Simulation summary

| crystal | case | method | remark | highest harmonic wavenumber of H [cm-1] | Bader charge of H [e] |
|---|---|---|---|---|---|
| hydrogen interstitial (H_i) in a-In-Si-Zn-O with In:Si:Zn = 3:1:2 | H bound to a pair of In atoms at distances of 1.79 and 2.35 Å, q = -1, no O closer to H than the one at 2.67 Å | r2SCAN | a learned potential made the glass; this method's wavenumbers just missed their lab check | 1550 | -0.41 |